Simulation summary

crystal & theory & remark & result \\
\hline
non-crystalline Ti$_{0.74}$Ta$_{0.19}$Ba$_{0.07}$O$_{2.025}$ & r²SCAN+rVV10 & a learned potential made the glass & density 5.020 g/cm³; Young's modulus 114 GPa; mean coordination of the cations 5.95; mean bond length 2.049 Å; formation energy -3.27 eV/atom \\
amorphous Co76Si12Zr12 & r2SCAN & a learned potential made the glass & density 8.015 g/cm³; mean coordination 12.3; mean bond length 2.589 Å; formation energy -0.111 eV/atom \\
non-crystalline Si$_{0.42}$Al$_{0.35}$Mg$_{0.23}$O$_{1.595}$ & a learned potential & - & density 2.575 g/cm³; number density 76.86 atoms/nm³; mean coordination of the cations 4.266 \\
non-crystalline Al$_{0.4}$Nb$_{0.28}$Hf$_{0.25}$Sc$_{0.07}$O$_{1.905}$ & r²SCAN+rVV10 & a learned potential made the glass & density 5.364 g/cm³; Young's modulus 119 GPa; mean coordination of the cations 5.46; mean bond length 1.965 Å; formation energy -3.25 eV/atom \\
non-crystalline Ge$_{0.53}$Si$_{0.47}$O$_2$ & r²SCAN+rVV10 & a learned potential made the glass & density 3.078 g/cm³; Young's modulus 55.7 GPa; mean coordination of the cations 4.02; mean bond length 1.690 Å; formation energy -2.30 eV/atom \\
amorphous Ta64Hf36 oxide & r²SCAN+rVV10 & a learned potential made the glass & density 7.814 g/cm³; Young's modulus 97.6 GPa; mean coordination of the cations 5.77; mean bond length 2.007 Å; formation energy -3.24 eV/atom \\
non-crystalline silicon titanium oxynitride (Ti/(Si+Ti) = 0.06, N/(N+O) = 0.37) & a learned potential & - & density 2.647 g/cm³; number density 77.87 atoms/nm³; mean coordination of the cations 4.031 \\
amorphous Hf62Zr17La13Y8 oxynitride with 25% N & r²SCAN+rVV10 & a learned potential made the glass & density 8.092 g/cm³; Young's modulus 136 GPa; mean coordination of the cations 6.18; mean bond length 2.203 Å; formation energy -3.19 eV/atom \\
non-crystalline As$_{0.17}$Te$_{0.42}$Se$_{0.21}$S$_{0.2}$ & r²SCAN+rVV10 & a learned potential made the glass & density 4.744 g/cm³; Young's modulus 17.0 GPa; mean coordination 2.23; mean bond length 2.527 Å; formation energy 0.0543 eV/atom \\
amorphous Zn49Sn39Zr12 oxide & r²SCAN+rVV10 & a learned potential made the glass & density 6.047 g/cm³; Young's modulus 113 GPa; mean coordination of the cations 5.20; mean bond length 2.046 Å; formation energy -1.95 eV/atom \\
non-crystalline Ge$_{0.06}$Te$_{0.44}$S$_{0.5}$ & r²SCAN+rVV10 & a learned potential made the glass & density 4.156 g/cm³; Young's modulus 15.9 GPa; mean coordination 2.23; mean bond length 2.449 Å; formation energy 0.0596 eV/atom \\
non-crystalline In$_{0.5}$Zn$_{0.35}$Al$_{0.15}$O$_{1.325}$ & r²SCAN+rVV10 & a learned potential made the glass & density 5.992 g/cm³; Young's modulus 108 GPa; mean coordination of the cations 4.97; mean bond length 2.063 Å; formation energy -1.93 eV/atom \\
non-crystalline Hf$_{0.51}$Ba$_{0.4}$Ti$_{0.09}$O$_{1.6}$ & r²SCAN+rVV10 & a learned potential made the glass & density 6.973 g/cm³; Young's modulus 78.1 GPa; mean coordination of the cations 6.35; mean bond length 2.387 Å; formation energy -3.53 eV/atom \\
a-Co$_{0.49}$Ni$_{0.27}$Hf$_{0.16}$Ta$_{0.08}$ & r2SCAN & a learned potential made the glass & density 11.31 g/cm³; mean coordination 12.2; mean bond length 2.622 Å; formation energy -0.101 eV/atom \\
non-crystalline Si$_{0.66}$Mg$_{0.19}$Al$_{0.15}$O$_{1.735}$ & r²SCAN+rVV10 & a learned potential made the glass & density 2.473 g/cm³; Young's modulus 81.8 GPa; mean coordination of the cations 4.15; mean bond length 1.735 Å; formation energy -3.00 eV/atom \\
non-crystalline Zn$_{0.36}$Ga$_{0.25}$Si$_{0.25}$In$_{0.14}$O$_{1.445}$ & r²SCAN+rVV10 & a learned potential made the glass & density 4.765 g/cm³; Young's modulus 90.4 GPa; mean coordination of the cations 4.47; mean bond length 1.914 Å; formation energy -2.12 eV/atom \\
non-crystalline aluminum hafnium silicon oxynitride (Hf/(Al+Hf+Si) = 0.24, Si/(Al+Hf+Si) = 0.21, N/(N+O) = 0.28) & r²SCAN+rVV10 & a learned potential made the glass & density 4.841 g/cm³; Young's modulus 148 GPa; mean coordination of the cations 4.64; mean bond length 1.895 Å; formation energy -2.68 eV/atom \\
a-Fe$_{0.67}$Co$_{0.18}$Nb$_{0.08}$P$_{0.07}$ & r2SCAN & a learned potential made the glass & density 7.785 g/cm³; mean coordination 12.5; mean bond length 2.602 Å; formation energy 0.0127 eV/atom \\
a-Fe$_{0.58}$Cr$_{0.1}$Si$_{0.11}$P$_{0.21}$ & r2SCAN & a learned potential made the glass & density 6.514 g/cm³; mean coordination 11.6; mean bond length 2.552 Å; formation energy -0.128 eV/atom \\
non-crystalline Si$_{0.62}$Ti$_{0.18}$B$_{0.15}$Al$_{0.05}$O$_{1.9}$ & r²SCAN+rVV10 & a learned potential made the glass & density 2.449 g/cm³; Young's modulus 61.2 GPa; mean coordination of the cations 3.95; mean bond length 1.642 Å; formation energy -2.96 eV/atom \\
amorphous Ta52Bi35Ge13 oxide & r²SCAN+rVV10 & a learned potential made the glass & density 7.633 g/cm³; Young's modulus 71.5 GPa; mean coordination of the cations 5.52; mean bond length 2.083 Å; formation energy -2.41 eV/atom \\
amorphous Si15Ga5Se80 & a learned potential & - & density 3.718 g/cm³; number density 31.59 atoms/nm³; mean coordination 2.415 \\
non-crystalline silicon aluminum oxynitride (Al/(Si+Al) = 0.49, N/(N+O) = 0.23) & r²SCAN+rVV10 & a learned potential made the glass & density 2.880 g/cm³; Young's modulus 142 GPa; mean coordination of the cations 4.16; mean bond length 1.747 Å; formation energy -2.58 eV/atom \\
amorphous Zr50Al34Hf16 oxide & r²SCAN+rVV10 & a learned potential made the glass & density 5.643 g/cm³; Young's modulus 151 GPa; mean coordination of the cations 5.97; mean bond length 2.045 Å; formation energy -3.55 eV/atom \\